With WC, we obtain for Sr3Nb2O8 in R-3m (remark: doubtful: it includes the strain energy of another functional's geometry) a formation energy per atom of -3.0 eV/atom. Calculations on CdCoC4N4Se4 in I-4 with HSE06 yield an average electron effective mass of 1.42 mₑ. Calculations on Nb7Ti in I4/mmm with HSE06 yield a wavenumber of the lowest-lying optical phonon at the Brillouin zone centre (negative if imaginary) of 102.7 cm⁻¹. With MN12-SX, we obtain for ScPtCo2 in P4/mmm a total magnetic moment per atom of 0.6 μB per atom.